1. Mg dopant on the Al sublattice at the (11-20)-plane 180° domain wall in wurtzite AlN, armchair IDB, q = -1, 107 Å² of boundary per defect: HSE06 on r2SCAN+rVV10 geometries (remark: not checked against measurements; uncorrected for its images' field, which can attract the wall) defect-to-DW binding energy (positive means attraction) 0.018 eV, absolute difference in defect energy between the two domains 0.000 eV
2. O vacancy at the 180° domain wall on (010) in polar orthorhombic (Pca2₁) ZrO$_{2}$, 0 charge state, 3-coordinated O site, defect position (0.25, 0.75, 0.25) in the nonpolar parent cell, 1 defect/54 Å² of wall, tetragonal mode changing sign across the wall with polar layers in register, local Pbca structure: PBEsol on r2SCAN+rVV10 geometries (remark: not checked against measurements) defect-to-DW binding energy (positive means attraction) 0.019 eV, absolute difference in defect energy between the two domains 0.000 eV
3. Ga dopant on the Al sublattice at the (10-10)-plane 180° domain wall in wurtzite AlN, zigzag IDB* wall, defect charge q = 0, A$_{wall}$ = 93 Å² per defect: r2SCAN on r2SCAN+rVV10 geometries (remark: not checked against measurements) defect-to-DW binding energy (positive means attraction) 0.001 eV, absolute difference in defect energy between the two domains 0.000 eV
4. Si dopant on the Al sublattice at the (21-30)-plane 180° domain wall in wurtzite AlN, kinked IDB*, kink spacing 2½ cells, migrating by kink motion, charge state +1, one defect per 123 Å² of wall: r2SCAN+rVV10 (remark: not checked against measurements; uncorrected for its images' field, which can attract the wall) defect-to-DW binding energy (positive means attraction) 0.097 eV, absolute difference in defect energy between the two domains 0.000 eV
5. Ce-for-Hf substitution at the (100)-plane 180° ferroelectric domain wall in o-phase (Pca2_1) Hf$_{0.5}$Zr$_{0.5}$O$_{2}$, with the tetragonal pattern reversed and the polar layers in register, cations ordered in planes that alternate along c, charge 0, defect at (0, 0, 0) of the non-polar parent's cell, one defect per 51 Å² of wall: r2SCAN+rVV10 (remark: not checked against measurements; the wall slides freely from some places) defect-to-DW binding energy (positive means attraction) 0.254 eV
6. Fe in place of Ti paired with a vacancy of O at the 180° domain wall on (100) in tetragonal PbTiO3, with a and b clamped to SrTiO3, charge +1, defect at (0.5, 0.5, 0.5) and (0.5, 0, 0.5) of the non-polar parent's cell, one defect per 65 Å² of wall: r2SCAN+rVV10 (remark: not checked against measurements; uncorrected for its images' field, which can attract the wall) defect-to-DW binding energy (positive means attraction) 0.287 eV, absolute difference in defect energy between the two domains 0.000 eV
7. C dopant on the N sublattice at the (10-10)-plane 180° domain wall in wurtzite AlN, zigzag IDB* under +2% biaxial strain normal to the polar axis, one defect in charge state -1 per 93 Å² of boundary: r2SCAN on r2SCAN+rVV10 geometries (remark: not checked against measurements; uncorrected for its images' field, which can attract the wall) defect-to-DW binding energy (positive means attraction) 0.032 eV, absolute difference in defect energy between the two domains 0.000 eV
8. Y_Hf–V_O pair at the 180° domain wall lying in the (010) plane of the polar o-phase (Pca2₁) of HfO$_{2}$, tetragonal mode flipped at the wall with zero polar-layer shift (local Pbca stacking), total defect charge +1, sites (0, 0, 0) and (0.25, -0.25, -0.25) of the nonpolar prototype cell, 3-fold O site, areal pair density 1/(53 Å²): HSE06 on r2SCAN+rVV10 geometries (remark: not checked against measurements; uncorrected for its images' field, which can attract the wall) defect-to-DW binding energy (positive means attraction) 0.004 eV, absolute difference in defect energy between the two domains 0.245 eV
9. Hf substituting for Ti at the 180° domain wall on (100) in tetragonal PbTiO$_{3}$, film lattice parameters a and b pinned to SrTiO$_{3}$, defect charge 0, on site (0.5, 0.5, 0.5) of the non-polar prototype cell, one defect in every 65 Å² of wall plane: PBEsol on r2SCAN+rVV10 geometries (remark: not checked against measurements) defect-to-DW binding energy (positive means attraction) 0.071 eV, absolute difference in defect energy between the two domains 0.000 eV
10. a proton bound to O at the 180° domain wall on (100) in polar orthorhombic (Pca21) ZrO2, with the tetragonal pattern reversed and the polar layers in register, charge +1, defect at (0.25, 0.75, 0.25) of the non-polar parent's cell, 3-fold O site, one defect per 51 Å² of wall: r2SCAN on r2SCAN+rVV10 geometries (remark: not checked against measurements; uncorrected for its images' field, which can attract the wall) defect-to-DW binding energy (positive means attraction) 0.326 eV, absolute difference in defect energy between the two domains 0.003 eV
11. Y in place of Al at the 180° domain wall on (10-10) in wurtzite AlN, the zigzag inversion boundary IDB*, at -2% biaxial strain across the polar axis, charge 0, one defect per 92 Å² of wall: PBEsol on r2SCAN+rVV10 geometries (remark: not checked against measurements) defect-to-DW binding energy (positive means attraction) 0.038 eV, absolute difference in defect energy between the two domains 0.000 eV
12. Y in place of Zr paired with a vacancy of O at the 180° domain wall on (100) in polar orthorhombic (Pca21) ZrO2, with the tetragonal pattern reversed and the polar layers in register, charge +1, defect at (0, 0, 0) and (0.25, -0.25, 0.25) of the non-polar parent's cell, 3-fold O site, one defect per 51 Å² of wall: r2SCAN on r2SCAN+rVV10 geometries (remark: not checked against measurements; the defect changes its form as the wall passes; a layer can be half reversed, so the wall's places are only nominal; the wall slides freely from some places; the wall is held partway through a step, so it depends on the defects' spacing; uncorrected for its images' field, which can attract the wall) defect-to-DW binding energy (positive means attraction) 1.306 eV
13. Mg dopant on the Zn sublattice at the (11-20)-plane 180° domain wall in wurtzite ZnO, armchair IDB, q = 0, 116 Å² of boundary per defect: r2SCAN on r2SCAN+rVV10 geometries (remark: not checked against measurements) defect-to-DW binding energy (positive means attraction) 0.012 eV, absolute difference in defect energy between the two domains 0.000 eV
14. Y in place of Ga at the 180° domain wall on (10-10) in wurtzite GaN, the zigzag inversion boundary IDB*, charge 0, one defect per 99 Å² of wall: HSE06 on r2SCAN+rVV10 geometries (remark: not checked against measurements) defect-to-DW binding energy (positive means attraction) 0.141 eV, absolute difference in defect energy between the two domains 0.000 eV
15. Ca substituting for Ba at the 180° domain wall on (100) in tetragonal BaTiO$_{3}$, film lattice parameters a and b pinned to SrTiO$_{3}$, defect charge 0, on site (0, 0, 0) of the non-polar prototype cell, one defect in every 65 Å² of wall plane: PBEsol on r2SCAN+rVV10 geometries (remark: not checked against measurements; the defect partly reverses its neighbours) defect-to-DW binding energy (positive means attraction) 0.001 eV, absolute difference in defect energy between the two domains 0.000 eV
16. Gd in place of Hf at the 180° domain wall on (110) in polar orthorhombic (Pca21) Hf0.5Zr0.5O2, with the tetragonal pattern reversed and the polar layers in register, cations ordered in planes that alternate along c, charge -1, defect at (0.5, 0.5, 0) of the non-polar parent's cell, one defect per 74 Å² of wall: r2SCAN+rVV10 (remark: not checked against measurements; uncorrected for its images' field, which can attract the wall) defect-to-DW binding energy (positive means attraction) 0.169 eV, absolute difference in defect energy between the two domains 0.000 eV